Calculated properties

rev-vdW-DF2 + harmonic transition-state theory run on outward diffusion of O at the stepped Ir(211) surface, the most weakly bound atom of an adsorbed layer of 15.1 O atoms/nm² (11 per cell), with the others left on the surface, from its most stable site 2.15 to 4.3 Å deep to that up to 2.15 Å deep (remark: not checked against measurements) finished: decadic logarithm of the 200 °C rate coefficient in s⁻¹ = -4.5, decadic logarithm of the 300 °C rate coefficient in s⁻¹ = -1.4, decadic logarithm of the 400 °C rate coefficient in s⁻¹ = 0.8
DD-PBE0 on HSE06 geometries run on Ge (germanium), Y on a lattice site, at the measured lattice, charge 0, spin 1/2, about C3v symmetry, nucleus: Ge with 4 Ge at 2.43 to 2.61 Å and 1 Y at 2.92 Å, 5.68 Å from the atom with the most spin, mean of 3 alike (remark: this charge is never the stable one; probably depends on the cell's size; sensitive to the k-mesh) finished: integrated spin magnetization in the atom's Voronoi volume = 0.030 electrons
r2SCAN-D4//ωB97X-D3(BJ) run on gas-phase dissociative ionization e⁻ + PCl2(SMe) → PCl2 + SMe⁺ (rearranged) + 2 e⁻ (remark: not checked against measurements) finished: thermochemical reaction threshold ΔE(0 K) = 10.52 eV
r2SCAN on r2SCAN+rVV10 geometries run on clean (111) surface of copper, Cl atom (bonded to C, and to Cu of the surface) of intact adsorbed CH3Cl, surface concentration Γ = 1.14 nm⁻² finished: ground-state q_Bader(Cl) = -0.29 e, final-state partial charge on Cl from Bader analysis, including the charge of the core hole = 0.15 e, number of electrons gained by the adsorbate on core-hole formation from Bader analysis, which overestimates the charge transfer = 0.51
DFT (r2SCAN) run on α-TeO2 in P41212, interstitial Pd finished: net atomic charge of Pd from Bader analysis, defect charge state +4 = 1.26 e, net atomic charge of Pd from Bader analysis, defect charge state +3 = 1.13 e, net atomic charge of Pd from Bader analysis, defect charge state +2 = 0.77 e, net atomic charge of Pd from Bader analysis, defect charge state +1 = 0.54 e, net atomic charge of Pd from Bader analysis, defect charge state 0 = 0.24 e
HSE06 on r2SCAN geometries run on amorphous In-Ga-Zn-O (In:Ga:Zn = 2:1:3), Zn atom (bonded to 4 O at 1.93 to 2.16 Å) (the lower in coupling of 2 such), no defects, quench #6 (remark: such values missed their lab check; a learned potential made the glass) finished: QCC C_Q for Zn-67 = -19.9 MHz
r2SCAN ΔSCF on r2SCAN+rVV10 geometries run on F/Si(100)-(2×1) (1 ML, one F per dimer atom), Cl atom (bonded to Al) of intact adsorbed AlMe2Cl, surface concentration Γ = 0.85 nm⁻² (remark: its lab check passed, but had no case like this; at best metastable, as a reacted form is lower) finished: BE(Cl 2p3/2) relative to E_vac of the surface prior to adsorption (single-line experimental calibration) = 204.37 eV
r2SCAN+rVV10 run on single cesium adatom on suspended monolayer PtS2 (1T polytype) without defects (remark: not checked against measurements) finished: E_b for penetration through the sheet, from the landing site = 8.48 eV
CCSD(T)//ωB97X-D3(BJ) run on process NbI5(g) + e⁻ → NbI4(g) + I⁺(g) + 2e⁻ (remark: not checked against measurements; includes a large, rough spin-orbit shift) finished: thermochemical reaction threshold ΔE(0 K) = 11.54 eV
ωB97M-V/SMD//B3LYP-D4 with no outer waters run on aqueous [WO3(C2H4NO2)2]²⁻, distorted octahedral, singlet, ligand bound by 2 amine N and 1 carboxyl O; ligand, in any protonation state: glycinate finished: partial charge on W from IAO population analysis = 1.94 e, mean intrinsic atomic orbital charge per glycinate ligand = -0.66 e, average partial charge on an oxo oxygen atom from intrinsic atomic orbital analysis = -0.87 e, most positive IAO partial charge among the hydrogen atoms = 0.337 e
r2SCAN+rVV10 run on SiH3(NMe2) adsorbed on bare amorphous HfO2, molecular adsorbate, areal density 0.84 nm⁻² (remark: one small patch, and a learned potential made the glass) finished: shortest bond length between an N atom of the adsorbate and an Hf atom of the surface = 2.30 Å, shortest bond length between an H atom of the adsorbate and an Hf atom of the surface = 2.01 Å, shortest bond length between an Si atom of the adsorbate and an O atom of the surface = 1.66 Å, largest change in Si–N bond distance upon adsorption = 0.276 Å, largest change in Si–H bond distance upon adsorption = 0.266 Å, largest change in C–N bond distance upon adsorption = 0.043 Å
one-shot HSE06 on r2SCAN+rVV10 orbitals and geometries run on a free-standing (10-10) film of 6 cation layers cut from wurtzite (P63mc) AlN, 3×2 cell, bare, doped with 1 Sc for Al per 92 Å² cell, dopants in the middle layers (remark: not checked against measurements; the k-mesh can miss a band edge) finished: IP (surface with the higher vacuum level) = 6.46 eV, ionisation energy on the lower-vacuum-level side = 6.42 eV, electron affinity referenced to the higher of the slab's two vacuum levels = 2.50 eV, electron affinity of the surface with the lower vacuum level = 2.46 eV, computed electronic band gap (counting any surface states) = 3.96 eV
rev-vdW-DF2//r2SCAN+rVV10 run on initially clean NiSi(010) (Pnma setting, b the shortest axis) after adsorption of 14.2 N/nm², reaction N(g) → N(surface), cell area 1.13 nm² (remark: not checked against measurements; a rebuilt layer, which a real surface needn't reach; the starting surface has a lower form) finished: mean reaction energy between zero coverage and this coverage = -5.96 eV
LAK on r2SCAN geometries run on bulk AlAs (F-43m) in which 3.12% of the aluminum sites are occupied by magnesium (impurity density 6.8×10²⁰ cm⁻³), periodic dopants in charge state q = 0, undoped lattice parameters from r2SCAN, w/o SOC (remark: not checked against measurements) finished: Fermi velocity relative to that of the undoped band, corrected for supercell zone folding = 0.95, Bloch spectral weight of the unfolded band at the Fermi level E_F = 83 %, Mg-derived fraction of the band at the Fermi level E_F = 1.2 %, band weight on replaced host atom (undoped, at FS) = 0.6 %
DFT (r2SCAN) run on amorphous In-Ga-Zn-O (In:Ga:Zn = 1:2:1), O atom (bonded to 2 In, 1 Ga and 1 Zn; 2.95 Å from the defect) at an O vacancy holding one H (charge +1; as H on metal; the missing O was bonded to 1 In, 1 Ga and 1 Zn; nearest metals Zn at 2.0 Å, Ga at 2.0 Å, In at 2.9 Å, Ga at 3.1 Å and Ga at 3.2 Å) (remark: such values missed their lab check; a learned potential made the glass) finished: ¹⁷O C_Q = 4.69 MHz, η_Q = 0.12
binary-encounter-Bethe (BEB) theory on G0W0 levels//ωB97X-D3(BJ) run on gaseous IrF, name: iridium monofluoride (remark: not checked against measurements) finished: total electron-impact ionization cross section Q_ion(70 eV) = 8.29 Å², total electron-impact ionization cross section Q_ion(100 eV) = 8.19 Å², total electron-impact ionization cross section Q_ion(200 eV) = 6.79 Å², total electron-impact ionization cross section Q_ion(500 eV) = 4.17 Å², total electron-impact ionization cross section Q_ion(1000 eV) = 2.57 Å²